formula  symmetry  case  functional  remark  result  experiment
NbW2Mo  Fm-3m, No. 225  (110) surface, 4.5 Å film  r2SCAN meta-GGA  -  vacuum work function 4.46 eV  -
Ag2BiAlS4  Pmn21, No. 31  P incorporated on the S sublattice (site 1 of 3), 12.5% P  r2SCAN meta-GGA  -  a 8.081 Å; length of lattice vector b 7.294 Å; c-axis lattice parameter 6.566 Å; mean dopant–neighbour distance over the 4 closest atoms 2.457 Å; relative change in mean atomic volume 1.356 %  -
CsSnFBr2  P-1, No. 2  -  HISS  -  calculated largest energy gap near the Fermi level 3.926 eV; calculated HOMO-LUMO gap 3.926 eV  -
Ca2Mg6Y  P6/mmm, No. 191  -  PET-OMat-S (machine-learned potential)  without LO-TO splitting  highest-frequency Γ mode without LO–TO splitting 231 cm⁻¹  -
2H-NbS2  P63/mmc  Cl substituting for S, 1 in 16  PBEsol+DMFT  -  largest paramagnetic-state d-shell local moment at long times 0.213 μ_B; largest unscreened (instantaneous) d-shell local moment 1.694 μ_B  -
In2PAs  P4/mmm  Ge substituting for As, 1 in 8  r2SCAN meta-GGA  -  substitution energy 0.92 eV  -
Cd4GeSe6  Cc, No. 9  In incorporated on the Cd sublattice (site 2 of 4), 1 in 16  HSE06 hybrid DFT  -  calculated largest energy gap near the Fermi level 1.323 eV; calculated HOMO-LUMO gap 0.000 eV  undoped Cd4GeSe6 (Cc): band gap 1.77 eV (single crystal, direct, photocurrent quantum yield spectra)
Co2Pt3Ni4  C2/m  -  DFT (PBEsol)  -  minimum optical phonon frequency ω_min at the Γ point (imaginary modes negative) 111.1 cm⁻¹  -
L21 Co2FeAl  -  Cu incorporated on the Co sublattice, 1 in 16  r2SCAN meta-GGA  -  substitution energy 0.55 eV  -
SrMg4Ag2  P42/mnm, No. 136  (001) surface, 6.8 Å film  SCAN+rVV10  -  vacuum work function 3.40 eV  -
LiCu2TaSe4  P-42m  Cl substituting for Se, 1 in 16  DFT (PBEsol)  -  total spin magnetic moment of the cell 0.996 μ_B; max. atomic spin moment m_s 0.377 μ_B  -
Hf3AuN  R-3m, No. 166  C incorporated on the N sublattice, 1 in 7  DFT (PBEsol)  -  substitution energy 1.89 eV  -
TaNb4Se2S2  C2/m  -  SOGGA  -  DOS near E_F (about ±0.4 eV) 0.499 states/eV per atom  -
Zr6AuSn2  P31m, No. 157  -  r2SCAN+D3(BJ)+SOC  -  DOS near E_F (about ±0.4 eV) 0.889 states/eV per atom  -
TaNb2Si6  C222, No. 21  (001) surface, 19.7 Å film  WC  -  calculated bandgap 0.00 eV  -
BaCaZn  C2/m, No. 12  (110) surface, 8.5 Å film  r2SCAN+SOC  doubtful: it includes the strain energy of another functional's geometry  E_surf 0.45 J/m²  -
Ru7CuAl6  P4/mmm, No. 123  Cd incorporated on the Al sublattice (site 1 of 3), 16.7% Cd  HISS  -  DOS near E_F (about ±0.4 eV) 0.676 states/eV per atom  -
AuPd2InSn2  P-3m1, No. 164  (11-20) surface, 9.1 Å film  r2SCAN+SOC  doubtful: it includes the strain energy of another functional's geometry  E_surf 0.70 J/m²  -
wurtz-stannite Ag2CdSiS4  -  Sb incorporated on the Si sublattice, 1 in 4  PBEsol+D3  -  total spin magnetic moment of the cell 0.926 μ_B; max. atomic spin moment m_s 0.227 μ_B  -
TaMo6  I4/mmm, No. 139  (100) surface, 4.7 Å film  r2SCAN meta-GGA  -  average nearest-neighbor distance 2.544 Å; film thickness t from the outermost nuclear positions 3.047 Å; closest atom–atom distance 2.258 Å  -
Ni2ZrGe2  I4/mmm, No. 139  (100) surface, 5.7 Å film  HSE12s  doubtful: it includes the strain energy of another functional's geometry  E_surf 2.08 J/m²  -
Ti3Cu2Al  P4/mmm, No. 123  neutral H interstitial, 24-atom cell  r2SCAN meta-GGA  -  DOS near E_F (about ±0.4 eV) 0.941 states/eV per atom  -
MoW3O8F8  Imm2, No. 44  -  r2SCAN+rVV10  -  volumetric mass density 6.223 g/cm³; average nearest-neighbor distance 1.800 Å; a 5.452 Å; length of lattice vector b 16.52 Å; c-axis lattice parameter 5.496 Å; mean separation ⟨d⟩ between tungsten and its 6 closest neighbors 1.921 Å  -
BeZn3Se4  R3m, No. 160  (11-20) surface, 5.8 Å film  DFT (PBEsol)  -  electron affinity 3.90 eV  -